Formula & Symmetry & Case & Theory & Result \\
\hline
Na3PS4 & Pmn21 & - & PBEsol & static dielectric constant 5.9 \\
MoLu$_{3}$O$_{6}$ & R$\bar{3}$ & at the lattice parameters of Y$_{3}$MoO$_{6}$ & PBEsol & magnetic moment 0.30 μB/atom \\
CdSc$_{2}$Mg & Fm$\bar{3}$m & - & PBEsol & electron-phonon coupling constant λ 0.205; electrons' mean free path at 300 K 4.721 nm \\
In$_{4}$Pt & Pm$\bar{3}$m & - & PBEsol & formation energy -0.07 eV/atom \\
RbLaS2 & R3m & on the lattice of CsLaS2 & r2SCANh & calculated smallest direct gap 3.953 eV \\
orthorhombic Bi$_{2}$SiO$_{5}$ & Cmc2$_{1}$ & shear strain of +2.4% between the [001] and [010] directions & SevenNet-l3i5+D3(BJ) (machine-learned potential) & energy relative to the unstrained cell 1.253 meV/atom; shear stress 1.202 GPa \\
AuNb$_{3}$Ta & Cmmm & - & PET-OMat-S (machine-learned potential) & bulk modulus 168 GPa \\
ZrZn2Ga & I4/mmm & on the lattice of ZrAu2Ga & r2SCAN & density of states within about 0.2 eV of the Fermi level 0.516 states/eV per atom; mean Fermi velocity 5.335 10⁵ m/s; Drude plasma energy (mean over directions) 5.085 eV; Drude plasma energy (in the basal plane) 4.788 eV; Drude plasma energy (along c) 5.633 eV; resistivity times mean free path, ρλ (mean over directions) 11.55 10⁻¹⁶ Ω m² \\
HgTi$_{2}$IBr$_{3}$ & Cm & - & HSE06 & calculated band gap 0.65 eV \\
GaIn$_{5}$P$_{5}$Sb & Pmm2 & - & PBEsol & bulk modulus 63 GPa \\
GaIrV$_{6}$ & Pm$\bar{3}$ & - & r2SCAN-L & calculated band gap 0.00 eV \\
Sr2BiI & R-3m & - & PET-OMAD-S (machine-learned potential) & volume 39.3 Å³/atom \\